First-principles data

SrLiAgAlSe4 [C2]
functional: HSE03
computed electronic band gap: 0.00 eV